Computed values

SiP2O7 (space group #176) by HSE06 -> computed band gap 8.2 eV
DyPaO4 (space group #123) by HSE06 (remark: 4f levels left out) -> computed band gap 4.1 eV
layered hexagonal MgMoN2 by HSEsol -> computed band gap 1.2 eV
Th2(CN2)N2 (space group #164) by r2SCAN -> computed band gap 2.5 eV